DFT results

When Be15ZnSi16As32 [I-4] is calculated with r²SCANh, the computed band gap with spin-orbit coupling is 1.67 eV, the density is 4.16 g/cm³ and the energy above competing phases is 3 meV/atom.
We ran r²SCAN+U+rVV10 on double perovskite Sr2NiUO6 and found that its shear modulus is 54 GPa and its Young's modulus is 143 GPa.
When CoMn2O4 [I41/amd] (start: r²SCAN) is calculated with spin-polarised G₀W₀@r²SCAN, the margin from the conduction edge up to the lowest empty d level by G0W0 from r2SCAN is 0.00 eV.
When ScTi2Sn [Cmcm] is calculated with PBEsol, the mean surface energy of the equilibrium shape is 1.38 J/m², the share of the equilibrium shape on its main form of face is 41 %, the flatness of the equilibrium shape is 1.703, the elongation of the equilibrium shape is 1.01, the sphericity of the equilibrium shape is 0.87 and the formation energy of a 5 nm particle is -0.196 eV per atom.